{"formula": "C2Hf3N", "sg": "No. 164", "xc": "LDA", "density of states N(E) averaged over approximately EF ± 0.2 eV [states/eV per atom]": 0.160}
{"formula": "Ag2InLaO4", "sg": "No. 164", "xc": "PBEsol", "remark": "doubtful", "mean high-frequency relative permittivity": 5.507, "isotropically averaged refractive index n(λ → ∞)": 2.347}
{"formula": "ClH2HgN", "sg": "No. 51", "case": "+1% strain along [010], no Poisson relaxation", "xc": "MACE-MPA-0+D3(BJ) (machine-learned potential)", "strain energy [meV per atom]": 0.216, "stress along the uniaxial loading direction (positive for tension) [GPa]": 0.441}
{"formula": "RhVZn", "sg": "No. 129", "case": "-1% isotropic strain within the (001) plane", "xc": "PBEsol", "remark": "without LO-TO splitting", "highest phonon wavenumber at q = 0 (without LO–TO splitting) [cm⁻¹]": 343}
{"formula": "Ca3NSb", "sg": "Pm-3m", "case": "at 4.5 GPa", "xc": "PET-OMAD-S+D3(BJ) (machine-learned potential)", "average κL at room temperature [W m⁻¹ K⁻¹]": 8.657, "mean phonon thermal conductivity κph at room temperature, excluding phonon-isotope scattering [W m⁻¹ K⁻¹]": 8.870}
{"formula": "BaBrIO4", "sg": "No. 41", "xc": "SevenNet-l3i5 (machine-learned potential)", "remark": "doubtful: the cell is unstable against strain in DFT", "isotropic shear modulus μ (Hill approximation) [GPa]": 8.84, "isotropic Young's modulus in the Voigt–Reuss–Hill (VRH) scheme [GPa]": 22.91, "Hill-averaged Poisson ratio": 0.296, "longitudinal sound speed in the polycrystalline material [km/s]": 2.700, "polycrystalline transverse sound velocity [km/s]": 1.454, "Debye temperature (elastic) [K]": 169.6}
{"formula": "H2HfSe", "sg": "No. 160", "xc": "PBEsol", "remark": "doubtful: the gap is so narrow that the bands may be inverted", "directional harmonic mean hole mass ⟨1/mh*⟩⁻¹ [m₀]": 0.053}
{"formula": "AlCoNbNi", "sg": "No. 216", "case": "under 3 GPa", "xc": "r²SCAN", "remark": "without LO-TO splitting", "highest phonon wavenumber at q = 0 (without LO–TO splitting) [cm⁻¹]": 318}
{"formula": "Ag2GaInSe2Te2", "sg": "No. 5", "case": "+1% isotropic strain within the (001) plane", "xc": "HSE06", "calculated bandgap [eV]": 1.09}
{"formula": "diplatinum silicide (Pt2Si)", "sg": "No. 225", "xc": "TM", "density of states N(E) averaged over approximately EF ± 0.2 eV [states/eV per atom]": 0.566, "mean carrier speed at the Fermi energy [10⁵ m/s]": 4.997}
{"formula": "As5BGa4", "sg": "No. 119", "xc": "PBEsol", "electron effective mass [m₀]": 0.09}
{"formula": "Au2BaSeSiTe3", "sg": "No. 1", "case": "[100] axis strained uniaxially by +1.6%", "xc": "HSE06", "lowest zone-centre optic mode frequency (negative when imaginary) [cm⁻¹]": 21.77}